| crystal | symmetry | functional | low-frequency dielectric constant | experiment |
|---|---|---|---|---|
| ferroelectric LiNbO3 | R3c | PBEsol | 39 | static permittivity 28 (single crystal, 298 K, component along modulating field) |